Simulation summary

* Co1 Mn1 Ni6 (P4/mmm): SevenNet-0 (machine-learned potential) (remark: without LO-TO splitting) highest Γ-point phonon frequency 284 cm-1
* Au2 Ga3 Ir2 Sn3 (Pm): PET-MAD-S 1.6 (machine-learned potential) (remark: without LO-TO splitting) highest Γ-point phonon frequency 282 cm-1
* Hf1 Mg1 (Cmcm): r2SCAN (remark: without LO-TO splitting) highest Γ-point phonon frequency 321 cm-1
* Ti2CN (P-3m1): PBE (remark: without LO-TO splitting) highest Γ-point phonon frequency 720 cm-1
* CuAu-ordered Ga$_2$SbAs, +0.75% biaxial strain in the (100) plane: PW91 (remark: without LO-TO splitting) highest Γ-point phonon frequency 232 cm-1
* K1 Nb1 O6 Sr1 Zr1 (F$\bar{4}$3m): PBEsol (remark: without LO-TO splitting) highest Γ-point phonon frequency 871 cm-1
* B20 RuSi, +1% biaxial strain in the (001) plane: PBEsol (remark: without LO-TO splitting) highest Γ-point phonon frequency 444 cm-1
* Nb1 S3 Se1 W1 (P3m1): GFN1-xTB (tight binding) (remark: without LO-TO splitting) highest Γ-point phonon frequency 433 cm-1
* Al1 Hf2 Li1 O6 (Pmm2): SevenNet-l3i5 (machine-learned potential) (remark: without LO-TO splitting) highest Γ-point phonon frequency 819 cm-1
* CuAu-I AlGaAs$_2$: r2SCAN+D4 (remark: without LO-TO splitting) highest Γ-point phonon frequency 378 cm-1
* Hg1 Pb5 S6 (P$\bar{6}$m2): LDA (remark: without LO-TO splitting) highest Γ-point phonon frequency 273 cm-1
* Sr2PtSO6 (I4/m): MACE-MPA-0 (machine-learned potential) (remark: without LO-TO splitting) highest Γ-point phonon frequency 633 cm-1